DFT results

At the DFT-r2SCAN level, cubic CoSi2 (Fm-3m, #225) (fluorite structure, uniaxial tension along [221], all other stress components relaxed) shows a [1-10] lateral strain at a longitudinal tensile strain of 12.5% of -2.4 %.